PBE0-D3(BJ)//ωB97X-D3(BJ) predicts that the gas-phase dissociative ionization e⁻ + SiMe2(NH2) → SiMe2 + NH2⁺ + 2 e⁻ (remark: not checked against measurements) has a reaction threshold energy from thermochemistry at 0 K of 14.63 eV. r2SCAN on HSE06 geometries predicts that B on Si's site next to Mg on Si's site in α-quartz SiO2 (P3221) (charge -2, spin 1/2, about C1 symmetry, nucleus: B with 4 O at 1.44 to 1.47 Å, part of the defect, 1.47 Å from the atom with the most spin) has a ¹¹B nuclear quadrupole coupling eQV_zz/h of -0.35 MHz and a net unpaired spin inside the atomic Voronoi polyhedron of -0.015 electrons. r2SCAN ΔSCF on r2SCAN+rVV10 geometries predicts that a C atom (bonded to H, O and 2 C) of intact adsorbed iPrOH on (111) surface of iridium with 25% of its fcc hollows occupied by oxygen in a 2×2 superstructure (adsorption density 0.98 nm⁻²) has a C 1s binding energy (referenced to the Fermi level, calibrated to one measured line) of 286.11 eV. HSE06 hybrid DFT predicts that a substitutional vanadium impurity at the tantalum site in B-Ta2O5 has a nearest-neighbour V–O distance, charge state +2 of 1.61 Å, an off-center distance of the V dopant, charge state +2 of 0.25 Å, a nearest-neighbour V–O distance, charge state 0 of 1.62 Å, an off-center distance of the V dopant, charge state 0 of 0.06 Å, a nearest-neighbour V–O distance, charge state -1 of 1.65 Å and an off-center distance of the V dopant, charge state -1 of 0.09 Å. PBE0-D3(BJ)/SMD//B3LYP-D4 gives the cleavage of the Si–N bond of the silicon nitride cluster model Si(NH2)2F-N(SiH3)2 by H3PO4 in aqueous solution (3 added explicit waters, c(etchant) = 1 mol/L, along the associative path) (remark: this method missed its lab check; probably overstates the barrier, as another protonated group would leave first; ωB97M-V's Si-N barriers are far below those from measured etch rates) an effective activation Gibbs energy at 25 °C (maximum rise above the lowest preceding minimum, reactants included) of 41.0 kJ/mol and a base-10 logarithm of the per-bond Eyring rate in s⁻¹ at 25 °C and an etchant concentration of 1 mol L⁻¹ of 5.6. B3LYP-D4/C-PCM predicts that the attack of HF2⁻, accompanied by NH4⁺, that cleaves the Al–N bond of Al(OH)2(H2O)-NHAl(OH)2(H2O) (a molecular model of AlN) in water (pathway with the new ligand coordinating to the metal first, 3 additional explicit waters, preformed etchant complex at 1 mol/L) (remark: this method missed its lab check; the metal has fewer neighbors than in many solids, so may react far more easily than its film; the metal may hold too few waters; ωB97M-V's barriers on metals are below measured ones; forms with a further bridge, which can be much lower, were left out) has a G(top) − G(bottom) at 25 °C for the two points that set the ωB97M-V barrier of 36.1 kJ/mol. r2SCAN+rVV10 gives an N atom (bonded to 2 C; one of 2 alike) of gaseous 1,4-di-tert-butyl-1,4-diazabutadiene (tBu-dad) (in the isolated-molecule limit) a distance from N to its nearest bonded C neighbour of 1.27 Å and a distance from N to its farthest bonded C neighbor of 1.46 Å. r2SCAN+rVV10 predicts that GaCl3 on clean Mo(110) (coverage 0.89 per nm², reacted: split into Ga (on Mo) and 3 × Cl (on Mo), 3 Ga-Cl bonds opened) has a net Bader charge on the adsorbate's original atoms of -2.03 e and an adsorbate-induced work function change of -0.20 eV. CCSD(T)//ωB97X-D3(BJ) gives the gas-phase dissociative ionization e⁻ + TaCl(NMe2) → Ta(NMe2)⁺ + Cl + 2 e⁻ (remark: not checked against measurements; a ground state's spin is unsure) a reaction threshold energy from thermochemistry at 0 K of 11.65 eV. r2SCAN with semicore states predicts that an O atom (bonded to 2 Ga and 1 Zn at 1.83 to 2.17 Å) in amorphous In-Ga-Zn oxide (In:Ga:Zn = 1:3:2) (defect-free, quenched sample 2) (remark: such values missed their lab check; a learned potential made the glass) has a C_Q(¹⁷O) of 4.18 MHz. r2SCAN meta-GGA predicts that a substitutional niobium impurity at the gallium site in hexagonal GaN (net spin moment: 0 μB for charge +2, 1 μB for charge +1) (remark: such barriers missed their lab check, and real ones can be far lower) has a height of the crossing point above the initial-state minimum in the configuration coordinate diagram, electron capture at q = +2 of 0.01 eV, a ΔE_b for e⁻ capture (Marcus), initial charge state +2 of 0.01 eV, a classical activation energy for hole capture at charge +1, from the CC diagram of 0.71 eV and a Marcus barrier for hole capture in charge state +1 of 0.73 eV. LAK ΔSCF on r2SCAN geometries predicts that a Hf atom (bonded to 1 N at 1.99 Å and 5 O at 2.04 to 2.36 Å; bonded to the added N; 3.0 Å into the monoclinic HfO2(010) from the electrode's outer plane) at interstitial N (1.7 Å into the monoclinic HfO2(010) from the electrode's outer plane) in a stack of m-HfO2(010) with TiN(001) top and bottom electrodes and 3.7 additional O atoms per nm² (remark: atoms' shifts narrowly missed their lab check; one small model of the interface; includes a wider rearrangement of the stack; the oxide's binding energies are probably too high) has a ΔE_B(Hf 4f) relative to HfF4 vapor (solid referred to the Fermi level, vapor to the vacuum level) of -9.06 eV. transition-state theory on ωB97M-V//r2SCAN+rVV10 predicts that the reaction NH3(g) + H* → NH2* + H2(g) (exchange with a surface group; the molecule's H atom bonds to the surface group's H atom, and the rest of the molecule stays on the surface) at a surface Al atom on H-precovered AlN(0001) (0.75 ML H coverage, 1.00 nm² surface cell) (remark: not checked against measurements) has a log10 k_ads→TS (k in s⁻¹) at 1100 °C of 8.0, a log10 k_ads→TS (k in s⁻¹) at 1350 °C of 8.9 and a log10 k_ads→TS (k in s⁻¹) at 1600 °C of 9.5. r2SCAN meta-GGA predicts that a complex of a substitutional fluorine impurity at the oxygen site and a hafnium vacancy in HfSiO4 (I4_1/amd, tetragonal) (most stable geometry for each charge state) (remark: not checked against measurements) has a min eig(P_ij), elastic dipole tensor, q = -1, E_F − E_VBM = 0 (positive for expansion) of -1.7 eV, an intermediate principal value of the force dipole tensor (elastic dipole, positive for dilation of the crystal) in the -1 charge state, E_F at the valence band top of 8.1 eV and a largest eigenvalue of the defect force-dipole tensor at charge -1, with the Fermi level at the valence band edge (positive when the defect expands the lattice) of 14.7 eV. r2SCAN+rVV10 predicts that polar orthorhombic HfO2 (space group 29) with cation-site Sr at 3.12% and compensating O vacancies on 1.56% of the O sublattice ((111) thin film under 0% epitaxial strain, equal biaxial, one Hf31SrO63 SQS supercell, single-domain, Cartesian 1 along the longest lattice vector of the polar cell, 3 along +P with fluorite as the zero of polarization) has a frozen-ion piezoelectric constant e33 of 0.58 C/m2, an ionic contribution to the piezoelectric coefficient e33 of -1.97 C/m2 and a clamped-ion elastic stiffness constant c33 of 441 GPa. transition-state theory on ωB97M-V//r2SCAN+rVV10 gives the reaction CHO2* + H2O → HCOOH + OH* at a full inhibitor layer of HCOOH (bound by HCOOH + NH2* → CHO2* + NH3; 4.3 per nm²) on non-crystalline Si3N4 with 4.3 surface NH2 and 4.3 surface NH per square nanometer (10 Pa gas pressure, 1.16 nm² cell) (remark: r2SCAN+rVV10 missed its lab check on layers' densities and losses; its edge-sharing tetrahedra may be unusually reactive; one patch of a glass that a learned potential made; the slab has a lower form) an Arrhenius activation energy at 250 °C, relative to the adsorbed state of 0.81 eV, a common logarithm of the forward reaction rate coefficient (per second, from the adsorbed state) at 250 °C of 3.1, a log10(k_−1/s⁻¹) for the reverse step at 250 °C of 7.3 and a lg of the reactive collision probability at the surface at 250 °C of -8.4. optB88-vdW//rev-vdW-DF2 gives N(CH3)3 adsorbed on the Al-terminated Al3Ti(110) surface (remark: the same calculation in rev-vdW-DF2 missed its lab check on binding energies) a ΔG_ads (harmonic approximation, 200 °C, 10 Pa) of 0.18 eV, a ΔG_ads (harmonic approximation, 300 °C, 10 Pa) of 0.43 eV and a ΔG_ads (harmonic approximation, 400 °C, 10 Pa) of 0.68 eV. DFT (PBEsol) gives Ba-substituted perovskite SrTiO3 (3 Ba on Sr sites per 4 formula units) (lowest arrangement found, (110) film at -2% biaxial strain, space group Pmm2, pseudocubic axes a ≤ b, single domain at 0 K and fixed strain) (remark: the same calculation in r2SCAN+rVV10 missed its lab check; for one orientation of the dopants; the cell is polar, so this may be a frozen ferroelectric's response; omits the quantum motion that keeps real SrTiO3 non-polar) a lowest principal static dielectric constant of 51.9, a middle eigenvalue of the static dielectric tensor of 66.6 and a static dielectric constant ε_s (largest principal component) of 161. HSE06 hybrid DFT predicts that the N_O defect in a-In-Ga-O (In/Ga = 1/1) (on a threefold-coordinated O site with Ga (1.90, 1.92 Å) and In (2.24 Å) neighbors in the pristine host) (remark: a learned potential made the glass; not checked against measurements, and a related check on crystals missed; a single hole may be bound too weakly; one site in one model; may include the glass's own relaxation) has a (0/1−) thermodynamic transition level below the conduction band edge of 0.90 eV and a (0/1−) thermodynamic transition level above the valence band edge of 1.73 eV. r2SCAN+rVV10 predicts that the band of the antisymmetric Mo-F stretch of F bonded to Mo (mixed with the bend of OH bonded to two Al; the lower in wavenumber of 2 such; one mode per cell) at the reacting site after the step O-H* + MoF6 → O-MoF5* + HF on hydroxyl-covered (0001) face of alpha-Al2O3 with 15.3 bridged OH groups/nm² (supercell cross-section 1.4 nm²) (remark: such values missed their lab check in r2SCAN+rVV10; the product may have lower forms; less sure, as it couples to atoms that were held) has a vibrational frequency in the harmonic approximation of 552 cm^-1. ωB97M-V/SMD//B3LYP-D4 with no outer waters predicts that the aqueous conversion of [Fe(CN)2(H2O)4] (octahedral, quintet, ligand bound by 2 C) to [Fe(CN)2(H2O)4] (octahedral, singlet, ligand bound by 2 C) (ligand, in any protonation state: cyanide) (remark: not checked against measurements) has a standard Gibbs energy change at 25 °C of 58.6 kJ/mol. rev-vdW-DF2 predicts that outward migration of atomic carbon at the silicon-terminated (011) surface of IrSi (axes b < a < c, 1.3 C atoms/nm², from its most stable site up to 2.15 Å deep to that on the surface) (remark: not checked against measurements; a whole plane shifted sideways, so it may depend on the slab's size) has an overall energy barrier without zero-point correction of 0.79 eV, a change in the energy barrier on including zero-point energy of -0.04 eV and a pre-exponential factor at 300 °C of 8.5e+12 s⁻¹. HSE06 hybrid DFT predicts that one added water molecule (whole or as two hydroxyls) in amorphous Ga-Zn oxide (Ga:Zn = 5:1) (at a site beside a void where it rests at charge 0 as two hydroxyls, with O bonded to Ga at 1.91 Å, Zn at 2.08 Å, and O bonded to Ga at 1.95 Å, Zn at 2.08 Å, Ga at 2.09 Å) (remark: a learned potential made the glass; not checked against measurements, and a related check on crystals missed; one site in one model) has an energy difference ΔE (two hydroxyls minus intact molecule) of -0.40 eV. harmonic transition-state theory on optB88-vdW//rev-vdW-DF2 gives bond scission in Mo(NH2)Cl* to give MoCl* and NH2* on a β-Mo2N(001) slab terminated by Mo and N atoms (remark: the same calculation in rev-vdW-DF2 missed its lab check on barriers; the program warned about an electronic state) a decadic logarithm of the forward rate coefficient in s⁻¹ at 200 °C of 1.2, a decadic logarithm of the forward rate coefficient in s⁻¹ at 300 °C of 3.4 and a decadic logarithm of the forward rate coefficient in s⁻¹ at 400 °C of 5.0. scalar-relativistic LDA gives a neutral P atom interacting with a neutral Ag atom in vacuum (lowest-energy spin-unrestricted solution found) (remark: unlike r2SCAN's) a number of unpaired electrons (n_α − n_β) at r = 0.8 Å of 0.00. B2GP-PLYP-D3(BJ)//ωB97X-D3(BJ) gives the gas-phase dissociative ionization e⁻ + SiMeCl → SiMe + Cl⁺ + 2 e⁻ (remark: not checked against measurements) a reaction threshold energy from thermochemistry at 0 K of 17.37 eV. r2SCAN-D4//PBE0-D3(BJ) gives the gas-phase reaction W(OiPr)5 → WH(OiPr)4 + Me2CO (remark: not checked against measurements) a ΔH(298 K) of reaction of 166.3 kJ/mol. a collision-limit estimate on ωB97M-V//PBE0-D3(BJ) gives the gas-phase reaction ReCp(CO)2(thf) → ReCp(CO)(thf) + CO (thf: tetrahydrofuran) (remark: not checked against measurements) a log10 of the upper-bound first-order rate constant (s⁻¹) in the high-pressure limit at 200 °C of -8.5, a log10 of the upper-bound first-order rate constant (s⁻¹) in the high-pressure limit at 300 °C of -3.8 and a log10 of the upper-bound first-order rate constant (s⁻¹) in the high-pressure limit at 400 °C of -0.6. r2SCAN on r2SCAN+rVV10 geometries gives a substrate-free Hf0.5Zr0.5O2 film 6 cation layers thick, cut parallel to the (-111) plane of the monoclinic P21/c crystal (Hf and Zr in alternate planes, bare, doped with 2 La for Hf and 1 O vacancy per 44 Å² cell, dopants in the outermost cation layer) (remark: not checked against measurements) a solution energy E_sol of La from hexagonal La2O3, with release of monoclinic HfO2 of -0.487 eV per La and a doping-induced shift of the dopant-side vacuum level relative to the far-side vacuum level of -1.59 eV. a mean-field microkinetic model on r2SCAN+rVV10//rev-vdW-DF2 (worse than guessing on published processes) gives thermal ALD of IrAl on Al/Ir-terminated IrAl(110) from Ir(C2H4)2Cp, then AlH3(N(CH3)3) (doses: 10 Pa for 2 s then 100 Pa for 10 s, with 5 s purges) (remark: this model missed its lab check; the model has no sink for the precursor's carbon, so any that stays limits growth; the cycles deposit an excess of the co-reactant's metal, off the film's composition, with solid C favoured; the co-reactant alone keeps depositing its own metal) a net Al growth per cycle at 400 °C of 48000 atoms/nm² and a net Ir growth per cycle at 400 °C of 0.40 atoms/nm². HSE06 on r2SCAN+rVV10 geometries gives polar orthorhombic (Pca21) HfO2 with Nd on 18.8% of the cation sites and compensating vacancies on 4.69% of the O sites (stress-free, one quasi-random Hf26Nd6O61 cell) (remark: not checked against measurements; the polar phase is strongly distorted; 4f levels left out) a calculated energy gap (counting any defect levels) of 5.16 eV. LC-ωPBE-D3(BJ)/SMD//B3LYP-D4 gives acid hydrolysis of the Si–N bond in the SiCN cluster model Si(CH3)(NH2)2-NHSiH3 by aqueous H3O⁺ (3 added explicit waters, c(etchant) = 1 mol/L, along the associative path) (remark: this method missed its lab check) a reactant-complex free energy at 25 °C, referenced to the free reactants of -21.5 kJ/mol, a free energy of the Si–O bond-forming transition state TS1 relative to the isolated reactants at 25 °C of -5.0 kJ/mol, a ΔG of the first intermediate (adduct) vs. separated reactants at 25 °C of -20.3 kJ/mol, a G(INT2, adduct) − G(separated reactants) at 25 °C of -8.6 kJ/mol, a ΔG(TS3, H transfer) vs. separated reactants at 25 °C of 1.3 kJ/mol and a relative Gibbs energy of intermediate 3 (adduct, 25 °C, separated reactants = 0) of -48.8 kJ/mol.